Calculated properties

compound; symmetry; system; method; remark; result
gaseous NiCp(allyl); -; name: (allyl)(cyclopentadienyl)nickel; binary-encounter-Bethe (BEB) theory on G0W0 levels//ωB97X-D3(BJ); not checked against measurements; "⟨σ_ion v⟩ for Maxwellian electrons at kT_e = 2 eV 1.2e-15 m³/s; ⟨σ_ion v⟩ for Maxwellian electrons at kT_e = 3 eV 7e-15 m³/s; ⟨σ_ion v⟩ for Maxwellian electrons at kT_e = 5 eV 3.7e-14 m³/s; ⟨σ_ion v⟩ for Maxwellian electrons at kT_e = 10 eV 1.7e-13 m³/s"
In₂O₃ in the amorphous state; -; "In atom (bonded to 5 O; 3.35 Å from the defect) at interstitial H (charge -1; as H on metal; nearest metals In at 1.9 Å, In at 2.1 Å, In at 2.9 Å, In at 3.3 Å and In at 3.4 Å)"; r²SCAN; "such values missed their lab check, which had only other elements; a learned potential made the glass; usually not the lowest form at this charge"; "¹¹⁵In C_Q 185 MHz; asymmetry parameter of the nuclear quadrupole interaction 0.63"
4H-CSi; -; pair made of a vanadium atom occupying a Si lattice site and a Ga atom occupying a Si lattice site, on the hexagonal site of Si and the quasi-cubic site of Si, net spin 1 μB at charge -1 and 2 μB at charge -2; HSE; "the pair isn't bound at some charges; such barriers missed their lab check, and real ones can be far lower"; "classical electron capture barrier at charge -1 from the configuration coordinate diagram 0.02 eV; Marcus electron-capture barrier, q = -1 0.02 eV"
lone Pt adatom at a step of V(110) whose edge runs along a close-packed row; -; -; transition-state theory on r2SCAN+rVV10 with PBEsol's prefactor; "this method missed its lab check on barriers; the prefactor is assumed, and may be tenfold off"; "per-path rate constant for interlayer exchange down the step at 25 °C 1.8e+07 s⁻¹; per-path rate constant for interlayer exchange down the step at 100 °C 1.7e+08 s⁻¹; per-path rate constant for interlayer exchange down the step at 250 °C 2.2e+09 s⁻¹; per-path rate constant for interlayer exchange down the step at 400 °C 9.3e+09 s⁻¹"
gaseous Si(iBu)F2; -; name: difluoro(isobutyl)silicon; G0W0@ωB97X-D3(BJ)//ωB97X-D3(BJ); not checked against measurements; "binding energy of occupied level 13, counted from the highest, with levels of like energy grouped 16.1 eV; binding energy of occupied level 14, counted from the highest, with levels of like energy grouped 16.2 eV; binding energy of occupied level 15, counted from the highest, with levels of like energy grouped 16.6 eV; binding energy of occupied level 16, counted from the highest, with levels of like energy grouped 17.1 eV; binding energy of occupied level 17, counted from the highest, with levels of like energy grouped 17.3 eV; binding energy of occupied level 18, counted from the highest, with levels of like energy grouped 18.6 eV"
α-Al₂O₃; R3̄c; Y–Ca defect pair (Y_Al–Ca_Al), charge -1, atom: O with 2 Al at 1.79 to 1.90 Å, 1 Y at 2.04 Å and 1 Ca at 2.23 Å, 2.0 Å from the defect; r²SCAN; -; "net Bader charge on O in the ground state -1.55 e; change in O Bader charge relative to the perfect crystal 0.12 e"
one O₂ molecule on free-standing graphene containing a divacancy with 4 O atoms substituted at its rim; -; -; transition-state theory on HSE06-D3(BJ) on r2SCAN+rVV10 geometries; "not checked against measurements; rough, by a factor of ten or more; no tunnelling"; "log10(k/s⁻¹) for crossing the permeation barrier, per pore, from the gas at 1 bar and 25 °C -65.5; log10(k/s⁻¹) for crossing the permeation barrier, per pore, from the gas at 1 bar and 400 °C -26.7"
hydroxylated (1̄11) facet of m-HfO₂ bearing 2.3 terminal and 2.3 bridging OH groups plus 2.3 adsorbed H₂O per nm²; -; intact adsorbed hexafluoroacetylacetone (enol), coverage 0.76 per nm²; r2SCAN on r2SCAN+rVV10 geometries; "at best metastable, as a reacted form is lower; a bond of the surface opens"; change in vacuum level on adsorption (after minus before) 0.54 eV
interstitial Cu at the Σ7 (21-30) twin boundary in WC-type TaN; -; one solute atom per 0.90 nm²; RPBE; "not checked against measurements; it's nearly two separate defects in one place"; most negative segregation energy from an interstitial site in bulk TaN (negative if segregation is favoured) -5.84 eV
the reaction Cu(hfac)2* → Cu(hfac)* + hfac* on Al/Cu-terminated θ-CuAl2(101); -; hfac: hexafluoroacetylacetonate; r2SCAN+rVV10//rev-vdW-DF2; "this method puts whole depositions too far uphill; a bond is so stretched that an adsorbate may be little more than its pieces; the surface itself rearranges"; energy of reaction with all species adsorbed separately -1.68 eV
CH₂(ads) on CoSi₂(110) with Co/Si termination; -; -; rev-vdW-DF2; -; "nearest surface Si distance from adsorbate C 1.92 angstrom; carbon–hydrogen bond length in the adsorbate 1.10 angstrom"
non-crystalline In–Ga–Zn oxide with [In]:[Ga]:[Zn] = 1:2:1; -; metal atom (of those within 4 Å) whose 1s level changes most at an O vacancy (charge +2); HSE06 on r2SCAN geometries; "such values missed their lab check; a learned potential made the glass; some sites include a lasting rearrangement of the glass"; "mean abs(C_Q) of ⁶⁷Zn for 12 sites with Zn as that atom 43.9 MHz; minimum absolute nuclear quadrupole coupling constant C_Q of zinc-67 among 12 sites where that atom is zinc 22.3 MHz; largest absolute ⁶⁷Zn NQCC (C_Q) of 12 sites with Zn in that position 60.9 MHz; 1σ spread in the magnitude of C_Q(⁶⁷Zn) across 12 Zn sites 12.5 MHz; mean magnitude of the nuclear quadrupole coupling constant C_Q of ⁶⁷Zn over the 6 sites bonded to 3 O 53.4 MHz; mean magnitude of the nuclear quadrupole coupling constant C_Q of ⁶⁷Zn over the 6 sites bonded to 4 O 34.4 MHz"
AsGa; -; W in an interstitial position, charge +1, spin 1/2, about C3v symmetry, nucleus: As with 4 Ga at 2.46 to 2.50 Å and 1 W at 2.89 Å, 2.89 Å from the atom with the most spin, mean of 3 alike; DD-PBE0 on HSE06 geometries; the isotropic part lacks core polarization; "Fermi contact hyperfine constant of ⁷⁵As -5.09 MHz; b(⁷⁵As) (anisotropic hf term, A∥ = a + 2b) -2.74 MHz"
InGaZnO₄ (amorphous, surface OH: 6.9 nm⁻²); -; "band of the umbrella of CH3 bonded to C (mixed with the bend of CH bonded to two C and O; 2 modes per cell) at the reacting site after the step O-AlMe(OiPr)* + H2O → O-Al(OH)(OiPr)* + CH4 (earlier: AlMe2(OiPr) monomer binds at O-H and loses Me as CH4), 1.2 nm² cell"; GGA-PBEsol; "such values missed their lab check in r2SCAN+rVV10; one small patch, and a learned potential made the glass; the product may have lower forms"; intensity-weighted average harmonic wavenumber 1337 cm-1
the third transition state in the aqueous cleavage of the In-O bond of InCl2(H2O)-OIn(OH)2(H2O) (a cluster model of In2O3) by H2O2 (keeping its O-O bond); -; "3 further explicit waters, etchant at 1 mol/L, a path on which the metal first binds the new group; at this point: In-O breaks"; ωB97M-V/SMD//B3LYP-D4; -; "Wiberg index of the scissile In–O bond to the leaving group 0.07; IAO-derived charge of the indium center 1.31 e; charge of the departing O atom in the intrinsic atomic orbital basis -0.90 e"
H₃PO₄-mediated Si–O bond scission in the SiO₂ model cluster Si(OH)₃-OSi(OH)₃ in water; -; 4 further explicit waters, etchant at 1 mol/L, an alternative to the lowest path found, associative path; r2SCAN-D4/SMD//B3LYP-D4; this method missed its lab check; activation free energy at 25 °C (largest rise from the reactants or any earlier minimum) 61.0 kJ/mol
AlOs; Pm3̄m; vacancy-assisted Zr migration, on Al's site, paired with a vacancy of Al; PBEsol on r2SCAN geometries; "the same calculation in r2SCAN missed its lab check; an upper bound"; Ea for diffusion at constant cv 3.79 eV
gaseous TeCl(NMe2); -; name: chloro(dimethylamido)tellurium; G0W0@ωB97X-D3(BJ)//ωB97X-D3(BJ); not checked against measurements; "binding energy of occupied level 2, counted from the highest, with levels of like energy grouped 9.4 eV; binding energy of occupied level 3, counted from the highest, with levels of like energy grouped 11.1 eV; binding energy of occupied level 4, counted from the highest, with levels of like energy grouped 11.7 eV; binding energy of occupied level 5, counted from the highest, with levels of like energy grouped 12.1 eV; binding energy of occupied level 6, counted from the highest, with levels of like energy grouped 13.2 eV; binding energy of occupied level 7, counted from the highest, with levels of like energy grouped 13.6 eV"
ordered Hf₀.₅Zr₀.₅O₂; Pc; O–W defect pair (Oᵢ–W_Hf), polar orthorhombic phase, Hf and Zr in alternate (001) planes, charge -1, spin 1/2, about C1 symmetry, nucleus: O with 1 W at 1.99 Å, 1 Hf at 2.11 Å and 1 Zr at 2.16 Å, part of the defect, 1.99 Å from the atom with the most spin; r2SCAN on HSE06 geometries; in a test radical the isotropic part was over 25% off the all-electron value; "¹⁷O isotropic hyperfine coupling constant -9.75 MHz; anisotropic ¹⁷O hyperfine coupling constant b (A∥ = a + 2b) -7.82 MHz"
lone Pd adatom at a step of Cu(100) whose edge runs along a close-packed row; -; -; r2SCAN+rVV10; -; relative energy of the lower-edge step site (terrace = 0) -0.512 eV
gas-phase reaction MoCl₂I₃ + HI → MoClI₄ + HCl; -; -; transition-state theory with Eckart tunneling on PW6B95-D3(BJ)//ωB97X-D3(BJ); the same calculation in ωB97M-V missed its lab check on rates; "decadic logarithm of the reaction rate constant in cm³ per molecule per second at 100 °C in the high-pressure limit -17.4; decadic logarithm of the reaction rate constant in cm³ per molecule per second at 200 °C in the high-pressure limit -16.8; decadic logarithm of the reaction rate constant in cm³ per molecule per second at 300 °C in the high-pressure limit -16.3; decadic logarithm of the reaction rate constant in cm³ per molecule per second at 400 °C in the high-pressure limit -16.0"
IrF₂(ads) on Ir(100); -; -; r2SCAN+rVV10//rev-vdW-DF2; "the same calculation in rev-vdW-DF2 missed its lab check; some starts fell apart, so it may be short-lived"; formation energy relative to Ir(s), HF(g) and H₂(g) 0.41 eV
SiF₃-NHSiH₃ + HF reaction in water (Si–N bond breaking, silicon nitride cluster model); -; no further explicit waters, etchant at 1 mol/L, associative path; PBE0-D3(BJ)/SMD//B3LYP-D4; this method missed its lab check; "Gibbs free energy of the reactant complex relative to the separated reactants at 25 °C 18.9 kJ/mol; Gibbs free energy difference ΔG at 25 °C of transition state 1 (Si-F formation accompanied by H transfer) with respect to the sum of the isolated reactants 79.2 kJ/mol; ΔG of the adduct intermediate with respect to the separate reactants at 25 °C -49.7 kJ/mol; ΔGPC relative to isolated reactants (T = 25 °C) -11.9 kJ/mol"
F interstitial in amorphous In-Zn-O (In:Zn = 2:1); -; -; HISS; "a learned potential made the glass; not checked against measurements; a lower hop is often missed; one hop doesn't show how mobile it is"; σ_site of the lowest single-jump barrier for F migration, charge -1 0.47 eV